When I on C's site in C [Fd-3m] (charge +1) is calculated with PBEsol (partly with r2SCAN force constants) + T-matrix (remark: not checked against measurements; from a small supercell, whose images affect the defect strongly; the force constants are rough), the lowest resonant phonon-scattering frequency (sharp or broad, from the scattering phase shifts) is 5.5 THz.